Calculations on Ir3 Sb4 U3 (space group I$\bar{4}$3d) with DFT-r2SCAN yield a volume per atom of 22.7 A^3/atom.